Simulation summary

[DFT-LDA] MgCdSSe (R3m): conduction-band effective mass = 0.15 m0